DFT results

## rhombohedral IrKSe2 (space group R-3m), (11-20) surface plane, d_slab = 9.7 Å
DFT-r2SCAN results
ionization potential (IP): 3.63 eV

## rhombohedral Zn2CdS2Se (space group R3m), (11-20) surface plane, d_slab = 7.9 Å
r2SCAN+D4 results
ionization potential (IP): 6.15 eV

## SnSSe (space group P63mc), sheet, 4 layers
LAK results
remark: doubtful
ionization potential (IP): 6.82 eV

## monoclinic copper metagermanate (space group C2/m), 2D form, number of layers: 1
DFT (LDA) results
remark: not the ground state
ionization potential (IP): 6.85 eV